With optB88-vdW, we obtain for a (10-10)-oriented surface of Ca6Pd2Ge (P-62m) (6.7-Å-thick slab) (remark: doubtful: it includes the strain energy of another functional's geometry) a surface energy of 0.69 J/m².
Calculations on Ge_Sn in Ba2Ir2SnSi (P4mm) (sublattice concentration 1/4) with r²SCAN yield a density of states within about 0.4 eV of the Fermi level of 0.557 states/eV per atom.
With r²SCAN, we obtain for a (101)-oriented surface of Zr3PdZn2 (P4/mmm) (12.5-Å-thick slab) a density of states within about 0.2 eV of the Fermi level of 0.788 states/eV per atom.
Calculations on a neutral Ga interstitial in Ta6Ga5 (P63/mmc) (44-atom cell, Ta-rich) with optPBE-vdW (remark: doubtful: it includes the strain energy of another functional's geometry) yield a formation energy of 0.68 eV.
With r2SCAN+rVV10, we obtain for Bi incorporated on the Al sublattice (next to 10 Al and 2 Mo) in Al5Mo (#167) (10% Bi-doped) a density of states within about 0.4 eV of the Fermi level of 0.392 states/eV per atom.
Calculations on a (110)-oriented surface of Fe2PtPd (P4/mmm) (7.6-Å-thick slab) with HISS (remark: doubtful: it includes the strain energy of another functional's geometry) yield a surface energy of 1.58 J/m².
With HSE06, we obtain for Sb_Te in Cd7S3Se2Te2 (Imm2) (sublattice concentration 1/4) a theoretical widest gap near the Fermi level of 0.506 eV and a theoretical gap between filled and empty levels of 0.000 eV.
Calculations on a (110)-oriented surface of fluorite-type PtSn2 (4.6-Å-thick slab) with r²SCAN yield a density of states within about 0.2 eV of the Fermi level of 0.601 states/eV per atom.
Calculations on a (010)-oriented surface of Sr2ZnGeN (P2_1/m) (9.4-Å-thick slab) with GGA-PBEsol yield a surface energy of 0.95 J/m².
Calculations on BaGa2Se4 (Cccm) with DD-PBE0 yield a theoretical widest gap near the Fermi level of 3.126 eV and a theoretical gap between filled and empty levels of 3.126 eV.
With GGA-PBEsol, we obtain for ZnPVO5 (C2/c) a density of states within about 0.4 eV of the Fermi level of 0.275 states/eV per atom, a spin polarisation near the Fermi level of 99.98 % and a largest spin moment on one atom of 1.557 μB.
Calculations on Mg2Ir3Sb (P-3m1) with r2SCAN+SOC (remark: doubtful: it includes the strain energy of another functional's geometry) yield a formation energy of -0.32 eV per atom.
With r2SCAN+SOC, we obtain for Pt8PdAl2 (C2/m) a theoretical band gap of 0.00 eV.
Calculations on V_Ga⁰ (site 5 of 5) in In3Ga5As8 (Pm) (32-atom simulation cell, with respect to the elemental phases) with MS-PBEl (remark: doubtful: it includes the strain energy of another functional's geometry) yield a formation energy of 3.04 eV.
Calculations on a (111)-oriented surface of Cu3Ge (Pm-3m) (14.8-Å-thick slab) with HISS yield a density of states within about 0.2 eV of the Fermi level of 0.233 states/eV per atom.
Calculations on Fe_Mo in TiMo2TaS8 (P-6m2) (sublattice concentration 1/6) with HSE06 (remark: doubtful: the cells may be in different spin or electronic states, so their differences needn't come from the stated change) yield a density of states within about 0.4 eV of the Fermi level of 0.205 states/eV per atom.
Calculations on W_Ga in L12 Fe3Ga (Pm-3m) (sublattice concentration 1/8) with GGA-PBEsol yield a density of states within about 0.4 eV of the Fermi level of 0.780 states/eV per atom, a spin polarisation near the Fermi level of -27.63 %, a net spin moment of the cell of 51.63 μB and a largest spin moment on one atom of 2.269 μB.
With MACE-MPA-0 (machine-learned potential), we obtain for Co_Fe in FePd5Sb (P4/mmm) (sublattice concentration 1/4) a substitution energy of 0.68 eV.
With GGA-PBEsol, we obtain for Ba3Sr2Pt (Immm) a formation energy of -0.30 eV per atom.
Calculations on V_O⁰ in Ti3IrO (I4/mcm) (30-atom simulation cell, with respect to the elemental phases) with GGA-PBEsol yield a formation energy of 5.93 eV.
Calculations on a film with its surfaces parallel to the (001) planes of Ca2ScO3 (approximately 10 Å thick, {110} in cubic notation, with magnesium replacing the outermost calcium) with r²SCAN yield a work function of 4.16 eV.
Calculations on the (110) surface of Pd2Au2Al (I4/mmm) (8.2 Å film) with LDA yield a work function of 5.05 eV.
With AM05, we obtain for a neutral Pd-on-Au antisite (site 2 of 2) in PdAu6Sn (P-6m2) (24-atom cell, from the pure elements) (remark: doubtful: it includes the strain energy of another functional's geometry) a formation energy of -0.25 eV.
With HSE06, we obtain for a film with its surfaces parallel to the (100) planes of Mn2Hg5 (about 10 Å thick, with cadmium in place of the outermost mercury) a density of states within about 0.2 eV of the Fermi level of 0.304 states/eV per atom, a spin polarisation near the Fermi level of 1.97 % and a largest spin moment on one atom of 4.412 μB.
With HSE06+D3(BJ), we obtain for V_S⁰ (site 1 of 6) in HfSnPtS6 (P3m1) (36-atom simulation cell, with respect to the elemental phases) (remark: doubtful: it includes the strain energy of another functional's geometry) a formation energy of 2.88 eV.
With GGA-PBEsol, we obtain for a (001) film of Sr2PdIn2 (about 11 Å thick (on the ordered crystal's own axes), with Al for the outermost In) a mean distance to the nearest neighbour of 2.818 Å, a height between the outermost atoms of 8.215 Å and a distance from a replaced site to the nearest atom of the rest of the film of 2.439 Å.
Calculations on BaPd2SnSb (P4/nmm) with HSE06 yield a theoretical band gap of 0.00 eV.
Calculations on V_Al⁰ (site 3 of 3) in Y2TiPt3Al4 (P-4m2) (30-atom simulation cell, with respect to the elemental phases) with r2SCAN+D3(BJ)-ATM yield a formation energy of 1.03 eV.
Calculations on Zn substituting for Al in Ca2Al2Se5 (P-3m1) (1 in 8) with rev-vdW-DF2 (remark: doubtful: the moment doesn't fit the electron count, so bands are partly filled on this k-mesh) yield a net spin moment of the cell of 0.556 μB and a largest spin moment on one atom of 0.112 μB.
Calculations on Zr4Cu4Si3GeAs4 (I-42m) with SOGGA yield a volume of 15.7 Å³ per atom.
With PET-MAD-S 1.6 (machine-learned potential), we obtain for Ti3Sn6S6P2Se10 (Cm) (middle dopant–dopant configuration) (remark: doubtful: it includes the strain energy of another functional's geometry) an interaction energy of the pair (negative for attraction) of 0.090 eV.
With r2SCAN+D3(BJ), we obtain for F_Cl in NbCl2BrI (Immm) (sublattice concentration 1/12) a theoretical widest gap near the Fermi level of 1.288 eV and a theoretical gap between filled and empty levels of 1.288 eV.